First-principles data

Within HSE06 (CP2K, on relaxed structures, arrangements: 3), Si hopping along Si⁰-Si¹⁺-O at a Si(001)/SiO2 interface, model A (entry 18: Si-Si 2.35 Å, Si-O-Si 139°) at -3.0% strain is found to have a reaction energy of the hop of -0.660 eV.
phosphorus migrating along Si⁰-Si¹⁺-O at a rough interface between (001)-oriented silicon and SiO₂ (entry no. 29, 2.36 Å Si-Si bond, 144° Si-O-Si angle) was studied in PET-MAD (a learned potential), where its reaction energy of the hop equals 1.00 eV.
Within HSE06, O hopping along Si⁰-Si³⁺-O at a Si(111)/SiO2 interface, model E (entry 30: Si-Si 2.35 Å, Si-O-Si 131°) at -1.5% strain with charge +1 is found to have a reaction energy of the hop of 6.35 eV.